Calculated properties

Within DFT-r2SCAN, In2LaPt3 (space group Pnma, #62) is found to have a Drude plasma frequency of 3.28 eV, an rms electron group velocity at E_F of 4.85 ×10⁵ m/s, a bulk resistivity × electron mean free path of 24.3 ×10⁻¹⁶ Ω m², a lowest Drude plasma frequency of 2.23 eV, a max. plasma freq. of 4.42 eV and a ρ × λ (best axis) of 14.1 ×10⁻¹⁶ Ω m².